First-principles data

Task: estimate the r²SCAN result for an In atom (bonded to 5 O; to 6 O without the defect; 2.48 Å from the defect) at an O vacancy (charge +2; the missing O was bonded to 3 In; nearest metals In at 2.4 Å, In at 2.5 Å, Zn at 2.8 Å, In at 3.2 Å and In at 3.4 Å) in amorphous InZnO_x (In/Zn = 2/1) (remark: not checked against measurements; a learned potential made the glass; without the cell's charged background, about 0.2 eV higher per unit of positive charge; with the core hole its sign may differ).
Answer: In 1s XPS binding energy shift (initial-state approximation) referenced to the mean of all In sites in the defect-free film 0.59 eV and initial-state In 1s core-level binding energy shift relative to the same atom in the defect-free structure 0.25 eV

Task: estimate the r²SCAN result for an In atom (bonded to 5 O; 3.42 Å from the defect) at interstitial H (charge +1; as a hydroxyl; nearest metals Ga at 2.3 Å, In at 2.4 Å, Ga at 2.6 Å, In at 3.0 Å and In at 3.4 Å) in amorphous InGaO_x (In/Ga = 2/1) (remark: not checked against measurements; a learned potential made the glass; without the cell's charged background, about 0.2 eV higher per unit of positive charge; with the core hole its sign may differ).
Answer: In 1s XPS binding energy shift (initial-state approximation) referenced to the mean of all In sites in the defect-free film -0.20 eV and initial-state In 1s core-level binding energy shift relative to the same atom in the defect-free structure -0.12 eV

Q: What does r²SCAN give for an In atom (bonded to 7 O; to 6 O without the defect; 3.78 Å from the defect) at interstitial H (charge -1; as a hydroxyl; nearest metals Ga at 2.4 Å, In at 2.4 Å, In at 2.5 Å, In at 2.7 Å and In at 3.5 Å) in amorphous InGaO_x (In/Ga = 3/1) (remark: not checked against measurements; a learned potential made the glass; metals trap two of the electrons, and in HSE06 such forms are almost never as stable as charge +1; includes a lasting rearrangement of the glass; without the cell's charged background, about 0.2 eV higher per unit of positive charge; with the core hole its sign may differ)?
A: The In 1s XPS binding energy shift (initial-state approximation) referenced to the mean of all In sites in the defect-free film is 0.07 eV and the initial-state In 1s core-level binding energy shift relative to the same atom in the defect-free structure is -0.30 eV.

Task: estimate the r²SCAN result for an In atom (bonded to 6 O; 3.45 Å from the defect) at an O vacancy (charge +2; the missing O was bonded to 3 In and 1 Zn; nearest metals In at 2.2 Å, In at 2.4 Å, Zn at 2.7 Å, In at 2.7 Å and Zn at 2.9 Å) in amorphous In-Ga-Zn-O (In:Ga:Zn = 3:1:1) (remark: not checked against measurements; a learned potential made the glass; without the cell's charged background, about 0.2 eV higher per unit of positive charge; with the core hole its sign may differ).
Answer: In 1s XPS binding energy shift (initial-state approximation) referenced to the mean of all In sites in the defect-free film -0.10 eV and initial-state In 1s core-level binding energy shift relative to the same atom in the defect-free structure 0.12 eV

Q: What does r²SCAN give for an In atom (bonded to 4 O; to 5 O without the defect; 2.77 Å from the defect) at an O vacancy (charge +2; the missing O was bonded to 3 In; nearest metals In at 2.3 Å, In at 2.5 Å, In at 2.8 Å, In at 3.2 Å and In at 3.2 Å) in amorphous InZnO_x (In/Zn = 5/1) (remark: not checked against measurements; a learned potential made the glass; without the cell's charged background, about 0.2 eV higher per unit of positive charge; with the core hole its sign may differ)?
A: The In 1s XPS binding energy shift (initial-state approximation) referenced to the mean of all In sites in the defect-free film is 0.87 eV and the initial-state In 1s core-level binding energy shift relative to the same atom in the defect-free structure is 0.44 eV.

Q: What does r²SCAN give for an In atom (bonded to 6 O; 2.56 Å from the defect) at interstitial H (charge -1; as a hydroxyl; nearest metals In at 2.6 Å, In at 2.6 Å, Ga at 2.7 Å, In at 2.7 Å and Ga at 3.0 Å) in amorphous In-Ga-Zn-O (In:Ga:Zn = 3:2:1) (remark: not checked against measurements; a learned potential made the glass; it may ionize in a larger cell; metals trap two of the electrons, and in HSE06 such forms are almost never as stable as charge +1; without the cell's charged background, about 0.2 eV higher per unit of positive charge; with the core hole its sign may differ)?
A: The In 1s XPS binding energy shift (initial-state approximation) referenced to the mean of all In sites in the defect-free film is 0.11 eV and the initial-state In 1s core-level binding energy shift relative to the same atom in the defect-free structure is -0.06 eV.

Task: estimate the r²SCAN result for an In atom (bonded to 5 O; to 6 O without the defect; 2.69 Å from the defect) at an O vacancy holding one H (charge +1; as H on metal; the missing O was bonded to 3 In and 1 Zn; nearest metals In at 2.0 Å, In at 2.3 Å, Zn at 2.6 Å, In at 2.7 Å and In at 3.6 Å) in amorphous InZnO_x (In/Zn = 1/3) (remark: not checked against measurements; a learned potential made the glass; without the cell's charged background, about 0.2 eV higher per unit of positive charge; with the core hole its sign may differ).
Answer: In 1s XPS binding energy shift (initial-state approximation) referenced to the mean of all In sites in the defect-free film 0.16 eV and initial-state In 1s core-level binding energy shift relative to the same atom in the defect-free structure 0.17 eV

Q: What does r²SCAN give for an In atom (bonded to 5 O; to 6 O without the defect; 2.72 Å from the defect) at an O vacancy (charge +2; the missing O was bonded to 4 In; nearest metals In at 2.3 Å, In at 2.5 Å, In at 2.5 Å, In at 2.7 Å and In at 3.7 Å) in amorphous In2O3 (remark: not checked against measurements; a learned potential made the glass; without the cell's charged background, about 0.2 eV higher per unit of positive charge; with the core hole its sign may differ)?
A: The In 1s XPS binding energy shift (initial-state approximation) referenced to the mean of all In sites in the defect-free film is 0.36 eV and the initial-state In 1s core-level binding energy shift relative to the same atom in the defect-free structure is 0.17 eV.

Task: estimate the r²SCAN result for an In atom (bonded to 6 O; 3.33 Å from the defect) at an O vacancy with one H 4.6 Å away (charge +1; as H on metal; the missing O was bonded to 1 In and 3 Zn; the metals nearest to the vacant site are Zn at 1.9 Å, Zn at 2.3 Å, In at 2.6 Å, Zn at 2.9 Å and Ga at 3.2 Å) in amorphous InGaZnO₄ cooled from the melt at 270 K/ps (remark: not checked against measurements; a learned potential made the glass; includes a lasting rearrangement of the glass; without the cell's charged background, about 0.2 eV higher per unit of positive charge; with the core hole its sign may differ).
Answer: In 1s XPS binding energy shift (initial-state approximation) referenced to the mean of all In sites in the defect-free film -0.23 eV and initial-state In 1s core-level binding energy shift relative to the same atom in the defect-free structure -0.37 eV

Q: What does r²SCAN give for an In atom (neighbours O at 2.13, 2.15, 2.16 and 2.17 Å; H at 1.86 Å; nearest metal In at 3.30 Å; 1.86 Å from the defect) at an O vacancy holding one H (charge -1; as H on metal; the missing O was bonded to 4 In; nearest metals In at 2.0 Å, In at 2.4 Å, Zn at 2.6 Å, In at 2.8 Å and In at 2.8 Å) in amorphous In-Ga-Zn-O (In:Ga:Zn = 10:1:1) (remark: not checked against measurements; a learned potential made the glass; it may ionize in a larger cell; metals trap two of the electrons, and in HSE06 such forms are almost never as stable as charge +1; includes a lasting rearrangement of the glass; without the cell's charged background, about 0.2 eV higher per unit of positive charge; with the core hole its sign may differ)?
A: The In 1s XPS binding energy shift (initial-state approximation) referenced to the mean of all In sites in the defect-free film is 0.60 eV and the initial-state In 1s core-level binding energy shift relative to the same atom in the defect-free structure is 0.40 eV.

Q: What does r²SCAN give for an In atom (bonded to 5 O; 2.66 Å from the defect) at interstitial H (charge +1; as a hydroxyl; nearest metals Ga at 2.5 Å, In at 2.7 Å, In at 2.9 Å, Zn at 3.1 Å and Ga at 3.1 Å) in amorphous In-Ga-Zn-O (In:Ga:Zn = 2:3:1) (remark: not checked against measurements; a learned potential made the glass; without the cell's charged background, about 0.2 eV higher per unit of positive charge; with the core hole its sign may differ)?
A: The In 1s XPS binding energy shift (initial-state approximation) referenced to the mean of all In sites in the defect-free film is 0.47 eV and the initial-state In 1s core-level binding energy shift relative to the same atom in the defect-free structure is 0.24 eV.

Task: estimate the r²SCAN result for an In atom (bonded to 5 O; 2.58 Å from the defect) at interstitial H (charge -1; as a hydroxyl; nearest metals Ga at 2.3 Å, Ga at 2.6 Å, In at 2.6 Å, Ga at 2.7 Å and In at 2.7 Å) in amorphous InGaO_x (In/Ga = 1/1) (remark: not checked against measurements; a learned potential made the glass; metals trap two of the electrons, and in HSE06 such forms are almost never as stable as charge +1; includes a lasting rearrangement of the glass; without the cell's charged background, about 0.2 eV higher per unit of positive charge; with the core hole its sign may differ).
Answer: In 1s XPS binding energy shift (initial-state approximation) referenced to the mean of all In sites in the defect-free film -0.06 eV and initial-state In 1s core-level binding energy shift relative to the same atom in the defect-free structure -0.22 eV